Simulation summary

| formula | case | theory | d_H–H of the adsorbed species [Å] |
|---|---|---|---|
| H2 adsorbed on the Ir(111) surface precovered with 2.9 × 10^14 CH2CHCH2/cm² | 1.03 nm² cell | rev-vdW-DF2 | 0.76 |